| compound | case | method | remark | result |
|---|---|---|---|---|
| CHOH on O/Ru(0001) at an O precoverage of 3.9 atoms/nm² | cell cross-section 1.02 nm^2 | rev-vdW-DF2 | - | closest C(ads)–Ru(surf) contact 2.05 angstrom; closest O(ads)–Ru(surf) contact 2.23 angstrom; C–H bond distance in the adsorbate 1.10 angstrom; C–O bond distance in the adsorbate 1.46 angstrom; O–H bond distance in the adsorbate 0.98 angstrom |
| splitting of chemisorbed SiHI3 into adsorbed SiHI2 and an iodine adatom on Si-terminated TaSi2(10-12) | - | r2SCAN+rVV10//rev-vdW-DF2 | not checked against measurements; the surface itself rearranges | ΔE_rxn (species adsorbed separately) -1.58 eV |